| crystal | symmetry | case | method | remark | result | measured |
|---|---|---|---|---|---|---|
| rhombohedral Bi2Te3 | R-3m | -3% uniaxial strain along [11-20] | SevenNet-l3i5+D3(BJ) (machine-learned potential) | - | lowest optical-branch frequency at the BZ center (negative for an imaginary mode) 37.93 1/cm | - |
| Ca3Al2As4 | No. 15 | -1.2% biaxial strain in the (010) plane | DSH | - | calculated electronic band gap 1.8 eV | - |
| GaInAl2O6 | No. 164 | on the lattice of ScInAl2O6 | HSE | - | calculated electronic band gap 4.1 eV | - |
| SrAgIn | No. 12 | - | GGA-PBEsol | - | lowest optical-branch frequency at the BZ center (negative for an imaginary mode) 63.13 1/cm; electron-phonon coupling constant λ 0.373; electronic mean free path ℓ at room temperature 6.989 nm | - |
| Sc2CuAuC | No. 123 | at 4 GPa | r²SCAN | - | lowest optical-branch frequency at the BZ center (negative for an imaginary mode) 60.06 1/cm | - |
| Hf2SnSiO8 | No. 35 | - | GGA-PBEsol | doubtful: two programs disagree under PBEsol | low-frequency dielectric constant 30 | - |
| 4H-SiC | P63mc | at 2.5 GPa | r²SCAN | - | calculated minimum direct energy gap 3.797 eV | SiC (3C, F-43m) at ambient pressure: smallest direct gap = 6.0 eV (298 K) |
| OsIr7 | No. 225 | - | MS0 | - | formation enthalpy 0.0 eV atom⁻¹ | - |
| Fe2InB2 | No. 65 | on the lattice of Fe2AlB2 | r²SCAN | - | lowest optical-branch frequency at the BZ center (negative for an imaginary mode) 167.2 1/cm | - |
| PbCd2S3 | Imm2 | - | rev-vdW-DF2 | - | calculated electronic band gap 1.8 eV | - |
| Ba3Sr3O2S4 | No. 8 | - | r²SCAN+D3(BJ) | - | formation enthalpy -2.6 eV atom⁻¹ | - |
| IrPt3Rh4 | No. 166 | at 4.5 GPa | GGA-PBEsol | without LO-TO splitting | ω_max(Γ) 245 1/cm | - |
| SnVS3Se | No. 156 | - | r²SCAN+D3(BJ) | without LO-TO splitting | ω_max(Γ) 368 1/cm | - |
| AgCuZnSiTe4 | No. 82 | - | r²SCAN | - | lowest optical-branch frequency at the BZ center (negative for an imaginary mode) 43.93 1/cm; mean phonon thermal conductivity κ_ph at a temperature of 300 K 2.929 W/mK; lattice contribution to the thermal conductivity normal to the c axis at room temperature 3.126 W/mK; lattice thermal conductivity parallel to c (300 K) 2.536 W/mK; isotropic average of the lattice thermal conductivity tensor at room temperature in the absence of isotopic disorder 2.973 W/mK | - |
| InGa4AlP6 | No. 156 | - | r²SCAN | - | a 3.908 Å; lattice constant c 19.21 Å; volumetric mass density 3.963 g/cm³; average nearest-neighbor distance 2.373 Å | - |
| Y2Si2O7 | No. 227 | - | DFT-LDA | - | calculated minimum direct energy gap 5.041 eV | - |